Simulation summary

Formula, Symmetry, System, Theory, Remark, Mean distance from the doped site to its 6 nearest neighbours [Å], Change in volume per atom [%]
ordered Mg₀.₇₅Zn₀.₂₅O, No. 166, "Al substituting for Zn (AlZn), 25% Al-doped", DFT-PBE, doubtful: this method may have relaxed the cell to another structure than the given one, 2.023, 4.350